First-principles data

According to one-shot HSE06 on r2SCAN+rVV10 orbitals and geometries, a free-standing (011) slab of monoclinic (P21/c) ZrO2 with 3 cation layers (nothing adsorbed on either face) (remark: not checked against measurements; the k-mesh can miss a band edge) has an EA (bulk band edge, higher-vacuum-level surface) of 2.50 eV and an electron affinity measured from the bulk EC to the lower of the two surface vacuum levels of 1.86 eV.
According to r2SCAN+rVV10//PBE0-D3(BJ), the gas-phase reaction Cl2 → 2 Cl (remark: not checked against measurements) has a reaction enthalpy ΔrH at T = 298 K of 245.2 kJ/mol.
According to RPBE-D3//r2SCAN+rVV10, MoF6 adsorbed on β-Si3N4(0001) with 6.0 F and 6.0 NH per nm² (coverage 0.67 per nm², intact) (remark: not checked against measurements; the gap nearly closes, so it's sensitive to the cell and method) has an E_slab+ads − E_slab − E_ads,free of -0.35 eV.
According to LAK + Boltzmann transport, C54 TiSi2(001) under a thin melt-quenched SiO2 layer (layer of 38 atoms per nm², mean of 2 samples, 157 Å² surface cell, with a the shortest axis and c the longest) (remark: the same calculation in r2SCAN missed its lab check on pure metals; a learned potential made the layer; the bare face reconstructs in this cell) has a complement of the specularity parameter, 1 - p (0 for specular scattering) of 0.733, a ⟨Δρ·d⟩ per surface, average over current directions, thick film of 11.99 μΩ cm nm, a surface-scattering contribution to the resistivity–thickness product per surface, thick-film limit, current along [100] of 13.28 μΩ cm nm and a surface-scattering contribution to the resistivity–thickness product per surface, thick-film limit, current along [010] of 10.68 μΩ cm nm.
At the r2SCAN + a Boltzmann size-effect model level, rocksalt TiN ((001)-oriented single crystal, current in the (001) plane at 90° to [110], completely diffuse boundary scattering at the surfaces) (remark: not checked against measurements; its bulk resistivity comes from a calculation that missed its lab check) shows a thin-film resistivity at 295 K and 5 nm thickness of 20.0 μΩ·cm, a thin-film resistivity at 295 K and 10 nm thickness of 18.2 μΩ·cm and a thin-film resistivity at 295 K and 20 nm thickness of 17.3 μΩ·cm.
According to PBEsol, polar orthorhombic (space group No. 29) Hf0.5Zr0.5O2 co-substituted with Y (12.5% of cation sites) and Ce (6.25% of cation sites) plus compensating O-site vacancies (3.12% of O sites) (cell and ions relaxed to zero stress, single Hf13Zr13Y4Ce2O62 SQS cell) (remark: not checked against measurements; the polar phase is strongly distorted; a more distorted form of the stress-free polar phase is lower) has a bulk modulus (Voigt–Reuss–Hill average) of 205 GPa and a shear modulus (Voigt–Reuss–Hill average) of 84 GPa.
At the DD-PBE0 level, a-In-Ga-O (In:Ga = 2:1) containing an O_i defect (at a site where it rests at charge 0 as a peroxide ion, with O bonded to Ga at 2.14 Å, In at 2.24 Å, In at 2.44 Å, and O bonded to Ga at 2.05 Å, In at 2.23 Å, In at 2.40 Å, In at 2.63 Å, Fermi level at the conduction band minimum, against ½O2) (remark: a learned potential made the glass; not checked against measurements, and a related check on crystals missed; a single hole may be bound too weakly; one site in one model) shows a defect formation energy E^f[X^q] for q = -1 of 0.03 eV.
According to optB88-vdW//rev-vdW-DF2, cleavage of fluorine from surface-bound SiF2CH3, with SiFCH3 and F both staying adsorbed, on tetragonal WSi2(112) terminated by silicon (remark: the same calculation in rev-vdW-DF2 missed its lab check; no saddle, as the path falls straight to the products) has a proposed-path barrier height above the adsorbed initial state of 0.38 eV.